Simulation summary

SevenNet-l3i5+D3(BJ) (machine-learned potential) gives Ag₄Ca₄Te₄ICl₃ (Cm) (remark: doubtful: the cell and its end members may not have kept one structure) a ΔE_mix vs. R-3m CaAgTeI and R-3m CaAgTeCl of 18.54 meV atom⁻¹.